Calculated properties

Compound; Symmetry; System; Method; Result
He₂CoFeF₆; P2/m, monoclinic; -; r2SCAN+U; E_form -1.88 eV per atom
Li₂(HF)₂(HF₂)₂·H₂O; C2, monoclinic; -; r2SCAN+rVV10; total magnetic moment per atom 0.00 Bohr magnetons per atom
AgCr3O8; C2/m; -; r2SCAN+U; total magnetic moment per atom 0.00 Bohr magnetons per atom
thallium iron oxide (TlFeO₃); Pnma, orthorhombic; double counting: following, kelvin: 600; PBEsol+DMFT at 600 K, paramagnetic; "paramagnetic DFT+DMFT gap 0.0 eV; largest PM-state long-lived site magnetic moment along one axis calculated with DMFT 4.7 μB; highest DMFT-calculated instantaneous local moment along the quantization axis 4.70 μB"
intermetallic LuPtIn; P6̄2m, hexagonal; -; PBE; "calculated density 12.62 g/cm3; E_compound − E_competing phases -72 meV per atom; cohesive energy per atom 4.96 eV per atom; total density of states (TDOS) at EF 0.72 per eV per atom"
thorium boride (ThB); Cmcm, orthorhombic; -; r2SCAN; "calculated density 9.76 g/cm3; E_compound − E_competing phases 77 meV per atom; cohesive energy per atom 6.40 eV per atom; total density of states (TDOS) at EF 0.81 per eV per atom"
Sr4Be3Si3F2; R3m; -; r2SCAN; "shear elastic modulus 46.8 GPa; Young modulus 112 GPa"
Bi₂TeO₆; P2₁/c, monoclinic; -; HSE06; calculated Eg 2.98 eV
calcium diboride; P6/mmm, hexagonal; -; r2SCAN; total magnetic moment per atom 0.00 Bohr magnetons per atom
Ni2FeCr3O8; R3m; -; r2SCAN+U; atomic volume 10.3 A^3/atom
selenium disulfide; C2, monoclinic; -; r2SCAN+rVV10; atomic volume 25.4 A^3/atom
potassium nickel aluminum arsenide (KNi₄Al₂As₂); P4/mmm, tetragonal; -; r2SCAN; total magnetic moment per atom 0.00 Bohr magnetons per atom
K2ZnCl2F2; I4/mmm; -; r2SCAN; E_form -2.40 eV per atom
Sr2CrRuO6; Cmc21; transition: Curie; r2SCAN linear response, mean field; linear-response mean-field estimate of the Curie point 1052 K
potassium iron sulfide (KFe₂S₂); I4/mmm, tetragonal; -; r2SCAN+rVV10; "maximum local magnetic moment 2.95 μB; spontaneous magnetization 0.00 T; min(E_non-FM) − EFM -76 meV per magnetic atom"
TiVAlB6; P-6m2; -; PBE; E_form -0.59 eV per atom
MnOF; P4₁2₁2, tetragonal; -; r2SCAN+rVV10; E_form -2.48 eV per atom
cesium manganese fluoride (Cs₂MnF₅); P4/mmm, tetragonal; -; HSE06; E_form -2.90 eV per atom
NaLuSe2; P-3m1; -; HSE06; calculated Eg 2.74 eV
Sr2ScIrO6; P21/c; -; r2SCAN; "maximum local magnetic moment 0.84 μB; spontaneous magnetization 0.18 T; absolute spin polarisation at the Fermi level 100 %; min(E_non-FM) − EFM 24 meV per magnetic atom"
intermetallic PrMgIn₆; Fm3̄m, cubic; -; r2SCAN+rVV10; E_form -0.28 eV per atom
lithium magnesium zinc arsenide (Li₂MgZnAs₂); P4̄m2, tetragonal; -; r2SCAN; total magnetic moment per atom 0.00 Bohr magnetons per atom
V2H2O; C2/m; -; r2SCAN; E_form -1.00 eV per atom
KAs₂F₇; Imm2, orthorhombic; -; HSE06; calculated minimum vertical gap between the valence and conduction bands 6.86 eV